SrCaIr2 (Amm2) by DFT-r2SCAN → ε_2 at 3 eV excluding the intraband (Drude) term 13, ε_2 at 5 eV excluding the intraband (Drude) term 6.1
CrPd12Ga3 (P4/mmm) by DFT-r2SCAN → Fermi-level DOS projected onto Cr 3d orbitals (per eV per Cr atom) 1.03, Fermi-level DOS projected onto Pd 4d orbitals (per eV per Pd atom) 0.81, Fermi-level DOS projected onto Ga 4s orbitals (per eV per Ga atom) 0.15, Fermi-level DOS projected onto Ga 4p orbitals (per eV per Ga atom) 0.13
AuLuNi₄ (No. 216) by DFT-r2SCAN → bulk modulus K 171 GPa
CuTi₂Zr (No. 123) by DFT-r2SCAN → elastic stiffness constant C11 191 GPa, elastic stiffness constant C12 59.0 GPa, elastic stiffness constant C13 102 GPa, elastic stiffness constant C33 140 GPa, elastic stiffness constant C44 66.3 GPa, elastic stiffness constant C66 47.7 GPa
YPd2Zn (P63/mmc) by DFT-r2SCAN → width of the hyperbolic region 0.00 eV, average interband contribution to Im(ε) in the 800–2500 nm range 40
AsF₅H₆N₂ (No. 40) by r2SCAN+rVV10 → convex hull distance ΔE_hull 90 meV per atom, cohesive energy (E_coh) 3.52 eV atom⁻¹, density ρ 2.72 g/cm³
Br₂Cl₂Cs₂Eu (No. 139) by r2SCAN+rVV10 → V/N 39.5 Å^3/atom
In₇Mg₃ (No. 12) by DFT-r2SCAN → shortest Mg–In bond length 3.16 Å, NN In–In separation 3.19 Å
Ga₃RhSc₂ (No. 194) by DFT-r2SCAN → average interband contribution to Im(ε) in the 800–2500 nm range 38
NiNpO₈Sn₂ (No. 65) by DFT-HSE06 → theoretical bandgap 3.15 eV
Mg6NiO8 (Fm-3m) by GW (G₀W₀@r2SCAN) → theoretical direct gap E_g^dir 4.13 eV, quasi-particle pole strength at the valence band top 0.72, Z_CBM 0.74
Ca₃In₃Ir₂ (No. 62) by DFT-r2SCAN → DOS(E_F) (with SOC) 0.49 per eV per atom